amorphous In-Ga mixed oxide with a molar In-to-Ga ratio of 1:5, Ga atom (bonded to 5 O; 3.99 Å from the defect) at an O vacancy (charge +2; the missing O was bonded to 1 In and 2 Ga; nearest metals Ga at 2.5 Å, In at 2.7 Å, In at 3.4 Å, Ga at 3.6 Å and Ga at 3.7 Å) by LAK on r²SCAN geometries (remark: such values missed their lab check; a learned potential made the glass; includes a lasting rearrangement of the glass) → ⁷¹Ga QCC (C_Q) 7.8 MHz
amorphous Ga-Zn mixed oxide with a molar Ga-to-Zn ratio of 5:1, Ga atom (with a share of the trapped electrons; neighbours O at 1.87, 1.88 and 1.93 Å; nearest metal Ga at 2.40 Å; 1.57 Å from the defect) at an O vacancy (charge 0; the missing O was bonded to 3 Ga; nearest metals Ga at 1.4 Å, Ga at 1.6 Å, Ga at 2.6 Å, Ga at 3.3 Å and Ga at 3.3 Å) by DFT (r2SCAN) (remark: such values missed their lab check; a learned potential made the glass; includes a lasting rearrangement of the glass) → ⁷¹Ga QCC (C_Q) -27.0 MHz, EFG asymmetry parameter η 0.71
amorphous Ga2O3, Ga atom (bonded to 4 O at 1.83 to 1.85 Å), defect-free, quenched sample 8 by r²SCAN with semicore states (remark: such values missed their lab check; a learned potential made the glass) → ⁷¹Ga QCC (C_Q) 16.2 MHz
amorphous In-Ga-Zn oxide (In:Ga:Zn = 2:3:1), Ga atom (bonded to 5 O; 2.38 Å from the defect) at interstitial H (charge +1; as a hydroxyl; nearest metals Ga at 2.4 Å, Ga at 2.5 Å, In at 2.7 Å, Ga at 2.9 Å and Ga at 3.0 Å) by DFT (r2SCAN) (remark: such values missed their lab check; a learned potential made the glass) → ⁷¹Ga QCC (C_Q) -8.0 MHz, EFG asymmetry parameter η 0.76
non-crystalline In–Ga–Zn oxide with [In]:[Ga]:[Zn] = 1:2:1, Ga atom (neighbours O at 1.84, 1.86 and 1.87 Å; H at 1.60 Å; nearest metal Zn at 3.01 Å; 1.6 Å from the defect) at an O vacancy holding one H (charge +1; as H on metal; the missing O was bonded to 2 Ga and 1 Zn; nearest metals Ga at 1.7 Å, Zn at 2.2 Å, Ga at 2.9 Å, Ga at 3.0 Å and Zn at 3.3 Å) by LAK on r²SCAN geometries (remark: such values missed their lab check; a learned potential made the glass; includes a lasting rearrangement of the glass; the sign means little, as η is near 1) → ⁷¹Ga QCC (C_Q) 13.6 MHz, EFG asymmetry parameter η 0.96
non-crystalline In–Ga–Zn oxide with [In]:[Ga]:[Zn] = 1:3:6, Ga atom (bonded to 4 O; 3.67 Å from the defect) at an O vacancy (charge +2; the missing O was bonded to 1 Ga and 3 Zn; nearest metals Zn at 2.2 Å, Ga at 2.3 Å, Zn at 2.5 Å, Zn at 2.6 Å and Ga at 3.1 Å) by LAK on r²SCAN geometries (remark: such values missed their lab check; a learned potential made the glass; includes a lasting rearrangement of the glass) → ⁷¹Ga QCC (C_Q) 12.4 MHz
non-crystalline In–Ga–Zn oxide with [In]:[Ga]:[Zn] = 1:4:1, Ga atom (bonded to 6 O at 1.92 to 2.26 Å), melt-quench model no. 8, without defects by LAK on r²SCAN geometries (remark: such values missed their lab check; a learned potential made the glass) → ⁷¹Ga QCC (C_Q) 20.9 MHz
amorphous In-Ga mixed oxide with a molar In-to-Ga ratio of 1:2, Ga atom (with a share of the trapped electrons; neighbours O at 1.90, 1.94 and 2.16 Å; nearest metal Ga at 2.62 Å; 3.17 Å from the defect) at interstitial H (charge -1; as a hydroxyl; nearest metals Ga at 2.5 Å, In at 2.6 Å, Ga at 2.8 Å, In at 2.9 Å and Ga at 2.9 Å) by DFT (r2SCAN) (remark: such values missed their lab check; a learned potential made the glass; metals trap two of the electrons, and in HSE06 such forms are almost never as stable as charge +1; includes a lasting rearrangement of the glass) → ⁷¹Ga QCC (C_Q) -36.1 MHz, EFG asymmetry parameter η 0.76